## NaLu2CuSe4 [P2/m, No. 10]
r2SCAN+rVV10 results
volume: 23 Å³/atom

## SrWO4 [I4_1/amd, No. 141]
r2SCAN+rVV10 results
calculated band gap: 5.0 eV

## CuMg2O3 [Immm, No. 71], (101)-oriented surface
r2SCAN+U+rVV10 results
surface energy: 1.1 J/m2

## CaAlSnN3 [R3m, No. 160]
the study of doping limits (r2SCAN, against HSE06's band edges) results
n-type doping limit below the conduction-band bottom: 0.72 eV
p-type doping limit above the valence-band top: 1.39 eV
lower doping limit: 0.72 eV

## BiMg2FeO6 [R3]
hybrid DFT (HSE06) results
magnetic moment: 0.0 μB/atom

## wurtzite-derived orthorhombic ZnSnN2 [Pna2_1, No. 33]
DFT (r2SCAN) results
bulk modulus: 151 GPa

## SrCa3SiTe2 [C2, No. 5]
r2SCAN+rVV10 results
magnetic moment: 0.0 μB/atom

## calcium-ferrite-type CaGa2O4 [Pnma, No. 62]
DFT (r2SCAN) results
density: 5.61 g/cm³
energy above competing phases: 0 meV/atom
cohesive energy: 5.16 eV/atom